First-principles data

| Compound | Space group | System | Functional | Remark | Result |
|---|---|---|---|---|---|
| Hf3Ta4NbC8 | P2/m | P substituting for C (next to 3 Hf, 1 Nb and 2 Ta), 1 in 16 | DFT-PBEsol | - | density of states within about 0.4 eV of the Fermi level 0.290 states/eV per atom |
| ZrV3C4 | R-3m | neutral C vacancy (next to 3 V and 3 Zr), 32-atom cell | r2SCAN+SOC | - | density of states within about 0.4 eV of the Fermi level 0.486 states/eV per atom |
| InZnGeAs$_3$ | #8 | Bi dopant on a Zn site, on 1 of 6 sublattice sites | optB88-vdW | - | density of states within about 0.4 eV of the Fermi level 0.142 states/eV per atom |
| Bi$_2$GaHf$_6$ | #189 | - | LAK | - | density of states within about 0.4 eV of the Fermi level 0.340 states/eV per atom |
| CoZrSi | #62 | Ta dopant on a Zr site, on 1 of 8 sublattice sites | DFT-HSE06 | - | density of states within about 0.4 eV of the Fermi level 0.432 states/eV per atom |
| Ni$_8$Y$_3$La | #8 | neutral Ni vacancy (site 1 of 4), 36-atom supercell | r2SCAN+rVV10 | - | density of states within about 0.4 eV of the Fermi level 0.663 states/eV per atom |
| GaIr$_2$Sr$_2$Ge | #99 | In dopant on a Ge site, on 1 of 4 sublattice sites | OFR2 | - | density of states within about 0.4 eV of the Fermi level 0.455 states/eV per atom |
| Cu3Si | C2/m | neutral C interstitial, 32-atom cell | DFT-PBEsol | - | density of states within about 0.4 eV of the Fermi level 0.273 states/eV per atom |
| Sc$_3$P$_2$Bi | #194 | Ti dopant on a Sc site (3-fold site), on 1 of 18 sublattice sites | DFT-PBEsol | - | density of states within about 0.4 eV of the Fermi level 0.433 states/eV per atom |
| Ga$_3$BaSi | #107 | - | DFT (LDA) | - | density of states within about 0.4 eV of the Fermi level 0.277 states/eV per atom |
| AuHf$_3$N | #221 | - | DFT (LDA) | - | density of states within about 0.4 eV of the Fermi level 0.547 states/eV per atom |
| Tl$_2$CoGeO$_6$ | #146 | Pb dopant on a Tl site (site 2 of 2), on 1 of 8 sublattice sites | r2SCAN+rVV10 | - | density of states within about 0.4 eV of the Fermi level 0.211 states/eV per atom; spin polarisation near the Fermi level -82.39 %; net spin moment of the cell 13 μB; largest spin moment on one atom 2.709 μB |
| Au$_2$PdCr | #123 | neutral Au-on-Pd antisite, 32-atom supercell | DFT-PBEsol | - | density of states within about 0.4 eV of the Fermi level 0.641 states/eV per atom; spin polarisation near the Fermi level 78.02 %; net spin moment of the cell 33.58 μB; largest spin moment on one atom 3.619 μB |
| SnGe$_5$ | #115 | Al dopant on a Ge site (site 3 of 6), on 1 of 20 sublattice sites | DFT-r2SCAN | - | density of states within about 0.4 eV of the Fermi level 0.146 states/eV per atom |
| MoNbO$_5$ | #129 | N dopant on an O site (next to 1 Nb), on 1 of 20 sublattice sites | AM05 | - | density of states within about 0.4 eV of the Fermi level 0.263 states/eV per atom |
| Sc$_5$SeS$_5$ | #2 | - | DFT-PBEsol | doubtful: it relaxed to a cell whose proportions differ from the given one's by over 8% | density of states within about 0.4 eV of the Fermi level 0.373 states/eV per atom |